a-Se56Sb31S13
functional: r2SCAN
remark: a learned potential made the glass
static relative permittivity ε_r: 26.1

a-Al2O3-MgO (molar ratio 55:45)
functional: r2SCAN
remark: a learned potential made the glass
static relative permittivity ε_r: 8.80

a-Se48.2Sb25Ge14Te12.8
functional: HSE06
remark: a learned potential made the glass
calculated bandgap without tail states: 1.89 eV

a-Te60Ge27Si13
functional: a learned potential
density (d): 4.878 g/cc
total atomic number density: 29.43 atoms/nm³
MCN: 2.838